First-principles data

| Compound | Space group | Functional | Remark | Highest zone-center phonon [cm-1] |
|---|---|---|---|---|
| tetragonal MoZnSb | I4mm | DFT-PBEsol | without LO-TO splitting | 201 |